According to DFT-r2SCAN, Pca21 ZrO2 with Se replacing 3.12% of the anions (Zr32O62Se2 cell at zero stress, coherent polarization reversal along the Pbcm pathway, O ions moving across the cation planes) (remark: not checked against measurements) has a polarization switching barrier of 85.1 meV per formula unit, an E_reversed − E_initial (dopants fixed in place) of 0.1 meV per formula unit and a half the switched polarization along c of 57.4 μC cm⁻².
According to DFT-HSE06, B(Ga)-Mn(Ga) in hexagonal gallium nitride (charge +2, spin 1, about Cs symmetry, nucleus: Ga with 4 N at 1.92 to 2.00 Å, 3.16 Å from the atom with the most spin, mean of 2 alike) (remark: the isotropic part lacks core polarization) has an isotropic hyperfine parameter a(⁶⁹Ga) of 33.3 MHz and an anisotropic part (A∥ − a_iso)/2 of the ⁶⁹Ga hyperfine interaction of 2.00 MHz.
At the TASK level, interstitial oxygen near the interface between Si2N2O and Si(001) (Δz = 1.8 Å into Si from interface 2, 2 Si bonded in the 0 state, 2 Si in the -2 state) (remark: one site in one model; shallow levels aren't counted) shows a most stable charge state over the full Si bandgap of 0.00 e.
At the DFT-HSE06 level, Zn(Hf) in zircon-type hafnium silicate (net spin moment: 1 μB for charge -1, 0 μB for charge -2) (remark: one charge is never the lowest (negative U); such energies were too low in their lab check) shows a vertical emission energy for radiative electron capture at charge state -1 of 4.86 eV, a vertical photoionisation energy for electron release from charge state -2 of 6.99 eV, a vertical emission energy for radiative capture of a hole by the defect in charge state -2 of 0.25 eV and a vertical photoionization energy for hole emission from charge state -1 of 2.38 eV.
At the PBEsol ΔSCF on r²SCAN+rVV10 geometries level, a C atom (in C12H29N3Ta; bonded to 3 H and C; one of 7 alike) of the adsorbed product of the step O-H* + Ta(NtBu)(NEt2)3 → O-Ta(NtBu)(NEt2)2* + HNEt2 on OH-terminated m-HfO2(001) (7.6 bridging OH nm⁻²) (adsorbed at a surface density of 0.95 × 10¹⁴ per cm²) (remark: its lab check passed, but had no case like this; the product may have lower forms) shows a C 1s core-level binding energy (CLBE, from the surface's pre-adsorption vacuum level, aligned to one measured peak) of 289.53 eV.
According to r²SCAN+rVV10, GaS multilayer (N = 4) with stacking sequence (AbbA)(BaaB)(AccA)(CaaC) (site order: bottom to top, uppercase = anion) has a vertical distance between the adjacent surface atomic planes of layers 1 and 2, counted from the bottom of 3.209 Å, a vertical distance between the adjacent surface atomic planes of layers 2 and 3, counted from the bottom of 3.182 Å and a vertical distance between the adjacent surface atomic planes of layers 3 and 4, counted from the bottom of 3.210 Å.
According to r²SCAN on HSE06 geometries, Hg(Ge) in tetragonal germanium dioxide (charge +1, spin 1/2, about D2h symmetry, nucleus: Ge with 6 O at 1.83 to 1.91 Å, 3.5 Å from the atom with the most spin, mean of 4 alike) has a germanium-73 quadrupole coupling constant (QCC) of 25.3 MHz and a site spin magnetisation (Voronoi-cell integration) of 0.000 electrons.
According to DFT (LDA), monoclinic P21/c ZrO2 co-doped with Zn (6.25%) and W (6.25%) on the cation sublattice (no applied stress, one SQS realization with cell contents Zr28Zn2W2O64) (remark: not checked against measurements) has an E − E_Pca2_1 of -34.2 meV per formula unit.